crystal, space group, theory, result
tetragonal Ir-V-Ga compound Ir2VGa, "P4/mmm, no. 123", r2SCAN, "relative change in magnetic moment per unit volumetric strain, (dM/M)/(dV/V) 3.83; bulk modulus under hydrostatic loading 260 GPa"
orthorhombic potassium beryllium vanadium selenide K2BeVSe4, "Fddd, no. 70", r2SCAN+rVV10, magnetization 0.054 T; spin polarization at the Fermi level 100 %
tetragonal LaNi2AsP, "P4/nmm, no. 129", r2SCAN, La 5d PDOS at EF (states/eV/La atom) 0.28; La 4f PDOS at EF (states/eV/La atom) 0.062; Ni 3d PDOS at EF (states/eV/Ni atom) 0.48; As 4s PDOS at EF (states/eV/As atom) 0.022; As 4p PDOS at EF (states/eV/As atom) 0.18; P 3p PDOS at EF (states/eV/P atom) 0.28
monoclinic rubidium chromium plutonium oxide Rb2CrPu3O12, "C2/m, no. 12", r2SCAN, effective density of states for holes at T = 300 K 1.4e+20 cm^-3; spacing between the uppermost valence band and the next one of like spin 0.05 eV; energy spacing ΔE between the α- and β-spin valence-band tops 0.86 eV
orthorhombic vanadium zinc germanide V12ZnGe3, "Pmmm, no. 47", r2SCAN, smallest vanadium–vanadium separation d_min 2.36 angstrom; NN V–Ge separation 2.63 angstrom; NN V–Zn separation 2.66 angstrom
trigonal gadolinium dysprosium copper oxide GdDyCu2O4, "P-3m1, no. 164", r2SCAN, total magnetic moment without the Dy 4f contribution 0.00 μB per formula unit
orthorhombic tantalum cobalt boride TaCo4B2, "Cmmm, no. 65", r2SCAN + SOC, total spin magnetisation (μ₀M_spin) 0.93 T
VFeCoSn, F-43m, r2SCAN, magnitude of the V spin magnetic moment with spin-orbit coupling 0.68 μB; magnitude of the Fe spin magnetic moment with spin-orbit coupling 1.89 μB; magnitude of the Co spin magnetic moment with spin-orbit coupling 1.20 μB; net spin magnetic moment including spin–orbit interaction 2.11 μB per formula unit
tetragonal hafnium cobalt ruthenium boride HfCoRu2B, "P4/mmm, no. 123", r2SCAN, absolute value of the nuclear quadrupole coupling constant of cobalt 43.4 MHz; highest Co NQR frequency 9.30 MHz; principal EFG component Vzz at the Ru site -8.22 ×10²¹ V/m²; (Vxx − Vyy)/Vzz at the Ru site 0.96; absolute value of the nuclear quadrupole coupling constant of ruthenium 91.4 MHz; highest Ru NQR frequency 24.3 MHz
orthorhombic Ge4Te9, "Pca21, no. 29", r2SCAN+rVV10, stiffness coefficient c11 48.5 GPa; stiffness coefficient c12 10.0 GPa; stiffness coefficient c13 4.8 GPa; stiffness coefficient c22 35.7 GPa; stiffness coefficient c23 6.0 GPa; stiffness coefficient c33 15.9 GPa
monoclinic Mg-Pt-In compound Mg2Pt2In, "C2/c, no. 15", r2SCAN, L* (CIELAB colour) 78; a* 1; b* value 2; chroma in the CIE L*a*b* colour space 2
orthorhombic calcium copper nitride CaCuN, "Cmcm, no. 63", r2SCAN shifted to the HSE06 gap, long-wavelength refractive index 2.75; electronic part of the relative permittivity (εel) 7.57; index of refraction n for 589 nm light 2.79; birefringence Δn at long wavelengths 1.230; birefringence Δn at 589 nm 1.028; absorption threshold for vertical transitions at α = 1 μm⁻¹ 1.47 eV
tetragonal Nb-Pd-Pt compound NbPd3Pt4, "I4/mmm, no. 139", r2SCAN, ε1 at 633 nm -10; imaginary part of the dielectric function at 633 nm 32
cryolite-type Na3CrF6, -, r2SCAN+U, conduction-band effective mass 16.00 m₀
tetragonal sodium cadmium gallium sulfide NaCd2GaS4, "I-42m, no. 121", r2SCAN, conduction-band effective mass 0.22 m₀
tetragonal C4H12Cl2CuN20, "P4nc, no. 104", r2SCAN+rVV10, hull distance 229 meV atom⁻¹; cohesive energy 4.21 eV atom⁻¹; density 2.05 g/cc